First-principles data

hydroxylated monoclinic HfO2(-111), with 2.3 terminal OH and 2.3 bridging OH per nm², surface Hf atom (bonded to 6 O, and to N of the adsorbate; 1.5 Å below the adsorbate-free surface's top heavy atom; one of 2 alike) beside intact adsorbed SiH2(NEt2)2, coverage 0.57 per nm² / r2SCAN+rVV10 / smallest bonded Hf–O distance 2.01 angstrom / maximum Hf–O bond length 2.33 angstrom / surface–adsorbate Hf–N bond length 2.33 angstrom